DFT results

According to PBEsol ΔSCF on r²SCAN+rVV10 geometries, a surface Ru atom (bonded to H, O and 9 Ru, and to Si of the adsorbate; 1.0 Å below the adsorbate-free surface's top heavy atom; one of 2 alike) beside reacted SiH4 (split into SiH2 (on Ru) and 2 × H (on Ru)) on Ru(0001), with a quarter layer of O in hcp hollows (2×2) (coverage 0.99 per nm²) (remark: its lab check passed, but had no case like this; other products may be lower) has a core-level Ru 3d5/2 binding energy (from the Fermi level, calibrated to one measured line) of 279.97 eV and a core-level Ru 3d5/2 binding-energy shift (relative to the substrate's own line) of -0.02 eV.

At the r²SCAN ΔSCF on r²SCAN+rVV10 geometries level, a surface Ru atom (bonded to 6 Al and 4 Ru, and to C of the adsorbate; 0.1 Å above the adsorbate-free surface's top heavy atom) beside intact adsorbed CF3 on pristine RuAl (110) facet (surface concentration Γ = 1.00 nm⁻²) (remark: its lab check passed, but had no case like this; its calibration, in a metal, may not carry over; at best metastable, as a reacted form is lower) shows a core-level Ru 3d5/2 binding energy (from the Fermi level, calibrated to one measured line) of 279.01 eV.